DFT results

Ti at the fcc Rh Σ9 (114)[11̄0] symmetric tilt GB, solute on a boundary-plane Rh site, areal density one per 1.23 nm²
functional: DFT-r2SCAN
remark: this method missed its lab check
segregation energy from a substitutional site in bulk Rh (negative if bound): -0.05 eV